| Formula | Symmetry | Case | Functional | EA [eV] |
|---|---|---|---|---|
| sodium monophosphide | P212121 | (001) slab, 5.0 Å thin film | PBEsol | 1.51 |